First-principles data

Q: What does r²SCAN give for F diffusion along the Σ9 (114)[1-10] symmetric tilt grain boundary in bcc W (remark: this method missed its lab check)?
A: The substitutional fluorine energy relative to the most stable fluorine state there is 1.04 eV and the interstitial F energy relative to the most stable F site there is 0.00 eV.